HSE06 ΔSCF on r2SCAN geometries run on alpha-aluminum oxide (No. 167), Ge replacing Al (Ge_Al), charge -1, atom: Ge with 6 O at 2.07 to 2.30 Å, part of the defect (remark: such values missed their lab check) finished: Ge 2p core-level binding energy shift relative to substitutional Ge on the Al site in charge state +1 = -3.00 eV
HSE06 ΔSCF on r2SCAN geometries run on Ge (germanium), F–O complex (Fᵢ–Oᵢ), at the measured lattice, charge +1, atom: Ge with 1 O at 1.78 Å, 1 F at 1.88 Å and 2 Ge at 2.41 Å, 1.8 Å from the defect (remark: such values missed their lab check; one k-point can split like atoms by about 0.3 eV; it made Ge-O's shifts about four times too small) finished: Ge 2p XPS chemical shift relative to the defect-free host = 1.37 eV